Calculated properties

The (10-11) face of La3Pd4 intermetallic in R-3 was studied in r2SCAN+rVV10, where its surface formation energy equals 1.31 J m-2.

The (111) face of technetium arsenide Tc3As7 in Im-3m was studied in r2SCAN, where its surface formation energy equals 0.92 J m-2.

The (110) surface of NbRe in Pm-3m was studied in PBE, where its surface formation energy equals 2.91 J m-2.

Within r2SCAN+rVV10, the (20-1) surface of LaAlF6 in C2/m is found to have a surface formation energy of 0.18 J m-2.

The (10-12) face of scandium tantalum nitride ScTaN2 in P6_3/mmc was studied in r2SCAN, where its surface formation energy equals 2.51 J m-2.

Within r2SCAN, cubic Laves phase HfW2(111) is found to have a surface formation energy of 3.46 J m-2.

Within r2SCAN+rVV10, the (221) face of LaPt3 intermetallic in Pm-3m (different surface termination) is found to have a surface formation energy of 1.75 J m-2.

Within r2SCAN+rVV10, the (100) face of actinium sulfide AcS in Fm-3m is found to have a surface formation energy of 0.78 J m-2.

The (111) face of strontium vanadium oxide SrV2O6 in C2/m was studied in r2SCAN+rVV10, where its surface formation energy equals 0.51 J m-2.

The (010) face of rubidium cobalt sulfide RbCoS2 in C2/c was studied in r2SCAN+rVV10, where its surface formation energy equals 0.22 J m-2.

CNV2(10-13) in P6_3/mmc was studied in r2SCAN+rVV10, where its surface formation energy equals 3.12 J m-2.

Within r2SCAN, B2HKRh2(001) in P4/mmm (different surface termination) is found to have a surface formation energy of 0.70 J m-2.

Within r2SCAN+rVV10, the (001) face of cesium palladium antimonide CsPd2Sb2 in I4/mmm (different surface termination) is found to have a surface formation energy of 0.51 J m-2.

The (001) face of barium rhodium germanide BaRh2Ge2 in I4/mmm (different surface termination) was studied in r2SCAN, where its surface formation energy equals 0.94 J m-2.

Within r2SCAN, B2P4W(0001) in P6_3mc (remark: may be polar) is found to have a surface formation energy of 1.87 J m-2.

The (111) face of indium chloride InCl3 in C2/m was studied in r2SCAN+rVV10, where its surface formation energy equals 0.25 J m-2.

The (111) surface of RaBaPt in F-43m was studied in r2SCAN+rVV10, where its surface formation energy equals 0.44 J m-2.

Within r2SCAN+rVV10, the (211) face of ScPb intermetallic in Fm-3m (remark: perhaps lowered by a distortion) is found to have a surface formation energy of 1.04 J m-2.

Within PBE, the (0001) face of barium calcium antimonide Ba2Ca9Sb6 in P-31m is found to have a surface formation energy of 0.39 J m-2.

Within PBE, L10 PtV(100) is found to have a surface formation energy of 2.56 J m-2.

Within r2SCAN, the (001) face of barium rhenium silicide BaRe2Si2 in I4/mmm (different surface termination) is found to have a surface formation energy of 1.09 J m-2.

The (011) face of ReOs intermetallic in Pmma was studied in PBE, where its surface formation energy equals 3.18 J m-2.

α-CsI3Pb(310) was studied in r2SCAN+rVV10 (remark: perhaps lowered by a distortion), where its surface formation energy equals 0.18 J m-2.

Within r2SCAN, the (100) surface of ZrTiO4 in I-4m2 is found to have a surface formation energy of 0.89 J m-2.